## MgAl4As4S (space group R3m)
HSE06 results
calculated smallest valence-to-conduction band separation at the same k-point: 2.59 eV
calculated fundamental gap including spin–orbit effects: 1.85 eV

## Cu2Si5O11 (space group P2221)
r2SCAN+U+rVV10 results
total magnetic moment per atom: 0.0 μ_B/atom

## Bi2Ge2S5 (space group P-3m1)
r2SCAN+rVV10 results
E_f: -0.3 eV per atom

## Hf2Nb4Ge6Sb5Te (space group P4/nmm)
r2SCAN results
elongation of the Wulff polyhedron: 1
flatness of the Wulff polyhedron: 19.34
fractional area of the dominant set of symmetry-equivalent faces on the Wulff polyhedron: 91 %
sphericity of the equilibrium crystal shape: 0.31